According to LAK ΔSCF on r2SCAN geometries, an O atom (neighbours Zn at 1.92 Å (which has 4 O), Zn at 1.92 Å (4 O), Zn at 1.96 Å (4 O), In at 2.15 Å (6 O); 2.64 Å from the defect) at an O vacancy (charge +2; the missing O was bonded to 1 Ga and 2 Zn; nearest metals Zn at 2.3 Å, Zn at 2.4 Å, Ga at 2.5 Å, Zn at 2.9 Å and Ga at 3.0 Å) in amorphous In-Ga-Zn-O (In:Ga:Zn = 1:3:6) (remark: not checked against measurements; a learned potential made the glass; without the cell's charged background, about 0.2 eV higher per unit of positive charge) has a core-electron binding energy shift ΔCEBE of O 1s from the O mean in the defect-free film of 0.16 eV.